{"compound": "BaWO4", "space_group": "C2/c", "system": "P substituting for O, 1 in 16", "method": "r2SCAN", "net spin moment of the cell [μB]": 1, "largest spin moment on one atom [μB]": 0.412}
{"compound": "GeSi2", "space_group": "P63/mmc", "system": "neutral vacant germanium site, 36-atom supercell", "method": "optB86b-vdW", "remark": "doubtful: the moment doesn't fit the electron count, so bands are partly filled on this k-mesh", "net spin moment of the cell [μB]": 0.651, "largest spin moment on one atom [μB]": 0.129}
{"compound": "K4H3Cl", "space_group": "Cmmm", "system": "S substituting for Cl, 1 in 8", "method": "PBEsol", "net spin moment of the cell [μB]": 1, "largest spin moment on one atom [μB]": 0.426}
{"compound": "In4Ga4Se7Te", "space_group": "P1", "system": "neutral vacant gallium site (site 2 of 4), 32-atom supercell", "method": "r²SCAN+D3(BJ)", "net spin moment of the cell [μB]": 0.991, "largest spin moment on one atom [μB]": 0.124}
{"compound": "beta′-MoO3", "space_group": "P21/c", "system": "Co substituting for Mo (site 1 of 2), 1 in 8", "method": "r²SCAN+rVV10", "net spin moment of the cell [μB]": 3, "largest spin moment on one atom [μB]": 1.307}
{"compound": "In3GaAl2P6", "space_group": "Cm", "system": "neutral Al vacancy (site 1 of 2), 36-atom cell", "method": "r2SCAN", "net spin moment of the cell [μB]": 1, "largest spin moment on one atom [μB]": 0.113}
{"compound": "Sr3Sn2O7", "space_group": "Cmcm", "system": "H substituting for O (site 1 of 4), 1 in 28", "method": "PBEsol+D3(BJ)", "remark": "doubtful: the moment doesn't fit the electron count, so bands are partly filled on this k-mesh", "net spin moment of the cell [μB]": 0.782, "largest spin moment on one atom [μB]": 0.117}
{"compound": "thortveitite-type scandium pyrogermanate", "system": "vanadium-on-germanium substitution, 12.5% V-doped", "method": "r²SCAN+D3(BJ)-ATM", "net spin moment of the cell [μB]": 1, "largest spin moment on one atom [μB]": 0.777}
{"compound": "AgFeI4", "space_group": "I-4", "system": "selenium-on-iodine substitution, 25% Se-doped", "method": "WC", "remark": "not the ground state", "net spin moment of the cell [μB]": 3.95, "largest spin moment on one atom [μB]": 3.019}
{"compound": "HgZn3S3Te", "space_group": "Cm", "system": "neutral vacant mercury site, 32-atom supercell", "method": "LDA", "remark": "doubtful", "net spin moment of the cell [μB]": 0.426, "largest spin moment on one atom [μB]": 0.111}
{"compound": "Hf3SnS4Se4", "space_group": "P3m1", "system": "antimony-on-sulfur substitution (site 2 of 4), substituted fraction x = 1/12", "method": "r²SCAN+D3(BJ)", "remark": "doubtful", "net spin moment of the cell [μB]": 0.117, "largest spin moment on one atom [μB]": 0.031}
{"compound": "selenium disulfide (SeS2)", "space_group": "P1", "system": "gallium-on-selenium substitution (site 1 of 2), substituted fraction x = 1/12", "method": "rVV10", "net spin moment of the cell [μB]": 1, "largest spin moment on one atom [μB]": 0.137}